At the HSE06+D3 level, a two-dimensional crystal of orthorhombic Mo2SSe3 (Pmc2_1) (2-layer) shows a calculated band gap of 1.7 eV.
According to BEEF-vdW, orthorhombic BrPoSc (Pmmn) has a calculated band gap of 0.4 eV.